r2SCAN+rVV10 gives rhombohedral Sc$_3$Pd$_4$Na$_3$Te$_{14}$ (space group R3m) a formation energy of -0.82 eV per atom.

HSE06 predicts that B-Ta$_2$O$_5$ has a formation energy of -2.93 eV per atom. As measured, Ta2O5 (phase not stated) has a formation enthalpy of -489 kcal/mol (298 K).

HSE06 predicts that Mg4NiO6 (space group C2/m) (no spin) has a formation energy of -2.19 eV per atom.

r2SCAN predicts that monoclinic CaSb$_2$O$_4$ (space group P2$_1$/m) has a formation energy of -2.02 eV per atom.

r2SCAN gives rhombohedral Zn$_5$Ni$_6$Sb$_2$ (space group R-3m) a formation energy of -0.21 eV per atom.

r2SCAN predicts that orthorhombic NbTi$_3$B$_4$ (space group Amm2) has a formation energy of -0.89 eV per atom.

HSE06 gives triclinic Zn$_{23}$Sr$_{11}$Tl$_2$O$_{36}$ (space group P1) a formation energy of -1.79 eV per atom.

r2SCAN gives tetragonal Al$_8$F$_{25}$ (space group P-42m) a formation energy of -3.75 eV per atom.

r2SCAN predicts that rhombohedral Zr$_7$CoBr$_6$ (space group R-3) has a formation energy of -0.83 eV per atom.

r2SCAN gives monoclinic Na$_2$SrGeSb$_2$P$_6$O$_{24}$ (space group C2/c) a formation energy of -2.27 eV per atom.

r2SCAN+U predicts that BiFe2O5 (space group Pbam) has a formation energy of -1.47 eV per atom.

rev-vdW-DF2 gives monoclinic TaTiSe$_4$ (space group P2/m) a formation energy of -0.98 eV per atom.

r2SCAN+U gives monoclinic Ni$_3$Mg$_2$O$_8$ (space group C2/m) a formation energy of -1.46 eV per atom.

r2SCAN predicts that tetragonal NiCaBN (space group P4/nmm) has a formation energy of -0.98 eV per atom.

HSE06 predicts that monoclinic Ti$_2$LiN$_3$ (space group C2/m) has a formation energy of -1.50 eV per atom.

r2SCAN predicts that monoclinic Lu$_3$Ba$_4$NaH$_6$O$_6$ (space group P2$_1$/c) has a formation energy of -2.12 eV per atom.

r2SCAN+rVV10 predicts that 1T-GeTe$_2$ (space group P-3m1) has a formation energy of 0.08 eV per atom.

r2SCAN+rVV10 gives Cd2In8SnSe3S13 (space group R3m) a formation energy of -0.74 eV per atom.

r2SCAN predicts that rhombohedral Be$_2$GeO$_4$ (space group R-3) has a formation energy of -2.49 eV per atom.

r2SCAN gives hexagonal ZnNi$_2$Mg$_3$La$_3$ (space group P-62m) a formation energy of -0.23 eV per atom.

r2SCAN gives cubic ZnRh (space group Pm-3m) a formation energy of -0.44 eV per atom.

r2SCAN predicts that tetragonal Ti$_4$CsAsO$_2$Te$_2$ (space group P4/mmm) has a formation energy of -1.74 eV per atom.

r2SCAN gives monoclinic AuAgRaGeS$_4$ (space group C2) a formation energy of -0.89 eV per atom.

r2SCAN predicts that monoclinic GaInZn$_5$O$_8$ (space group P2/m) has a formation energy of -1.75 eV per atom.